WIrO4 [P21/c], (001) surface, 5.2 Å film; PBEsol; surface energy γ 0.79 J/m^2
MoPt2-type VPt<sub>2</sub> [Immm], (001) slab, slab thickness = 4.2 Å; PBEsol; DOS within ~0.2 eV of E<sub>F</sub> 1.892 states/eV per atom
orthorhombic IrNiSi<sub>2</sub> [Pmn2<sub>1</sub>], (100) slab, slab thickness = 3.5 Å; PBE; surface energy γ 1.79 J/m^2
cubic Ag<sub>3</sub>Zn [Pm-3m], (111) slab, slab thickness = 4.6 Å; PET-MAD-S 1.6 (machine-learned potential); surface energy γ 0.84 J/m^2
ScIn2AlN4 [P2/m]; HSE06; theoretical band-gap energy 2.10 eV
NbWS2Se2 [P-6m2]; r2SCAN; DOS within ~0.4 eV of E<sub>F</sub> 0.368 states/eV per atom
rhombohedral Ga<sub>2</sub>SeS [R3m]; MACE-MPA-0+D3(BJ) (machine-learned potential); cell volume per atom 23.5 A^3/atom
FeCo3 [Pm-3m], (111) surface, 4.0 Å film; r2SCAN; E<sub>vac</sub> − E<sub>F</sub> 4.83 eV
In3As2Sb [I-4m2]; PET-OMat-S (machine-learned potential); cell volume per atom 31.9 A^3/atom
monoclinic Si<sub>4</sub>GeSn<sub>3</sub> [P2]; PBEsol; formation energy 0.13 eV per atom
L21 TiCo<sub>2</sub>Sn; PBEsol (remark: doubtful: the average over energy may be far from the value at the Fermi level itself, and can even change the other way); spin polarization near E<sub>F</sub> 11.87 %
InAl2P3 [P3m1]; PET-OMat-S (machine-learned potential); formation energy -0.47 eV per atom
rhombohedral CuGaSTe [R3m], (11-20) slab, slab thickness = 7.9 Å; AM05 (remark: doubtful: it includes the strain energy of another functional's geometry); surface energy γ 0.29 J/m^2
monoclinic CoNiB<sub>2</sub> [P2<sub>1</sub>/m]; PET-OMat-S (machine-learned potential); bulk modulus B<sub>0</sub> 274 GPa
cubic titanium monosilicide (TiSi) [Fm-3m], (110) slab, slab thickness = 10.7 Å; rev-vdW-DF2; E<sub>vac</sub> − E<sub>F</sub> 4.66 eV
Cd5S4Se [R3m], (11-20) surface, 4.2 Å film; AM05 (remark: doubtful: it includes the strain energy of another functional's geometry); surface energy γ 0.33 J/m^2
trigonal WTiMoS<sub>6</sub> [P3m1], As replacing S (site 5 of 6), doped with 16.7% arsenic; r2SCAN+D3(BJ); lattice parameter a 3.236 Å; lattice parameter c 17.92 Å; avg. dopant–NN distance (3 neighbors) 2.554 Å; volume change per atom -0.485 %
rhombohedral Ga<sub>3</sub>AlP<sub>3</sub>As [R3m]; PBE (remark: doubtful: it includes the strain energy of another functional's geometry); formation energy -0.43 eV per atom
trigonal TiSiC<sub>2</sub> [P3m1], Zr replacing Ti (site 1 of 2), 1 out of 8; SevenNet-0 (machine-learned potential); energy of substitution 0.69 eV
zinc monoxide (ZnO), (110)-oriented film, t ≈ 10 Å, outermost Zn atoms replaced with Cu; PBE; magnetization M 0.13 μB per atom
TiTaW2 [Cmm2], (010) surface, 4.5 Å film; PBE; theoretical band-gap energy 0.00 eV
orthorhombic TiPtSi<sub>2</sub> [Pmc2<sub>1</sub>]; PBE; formation energy -0.51 eV per atom
trigonal CaMn<sub>2</sub>P<sub>2</sub> [P-3m1], (11-20) slab, slab thickness = 7.5 Å; PBE; magnetization M 0.87 μB per atom
ThCr2Si2-type BaRh<sub>2</sub>As<sub>2</sub>, Pt replacing Rh, doped with 25% platinum; PBE; DOS within ~0.4 eV of E<sub>F</sub> 0.779 states/eV per atom